| crystal | system | method | remark | quadrupole coupling C_Q of ¹⁷O [MHz] |
|---|---|---|---|---|
| a-InGaZnO$_{4}$ obtained at a quenching rate of 270 K ps⁻¹ | O atom (bonded to 2 In and 1 Ga; 3.07 Å from the defect) at an O vacancy holding two H (charge 0; as two H on metals; the missing O was bonded to 2 In and 1 Ga; nearest metals Ga at 1.8 Å, In at 2.3 Å, Zn at 2.8 Å, In at 2.9 Å and Zn at 3.5 Å) | HSE06 on r2SCAN geometries | such values missed their lab check; a learned potential made the glass; includes a lasting rearrangement of the glass | 5.98 |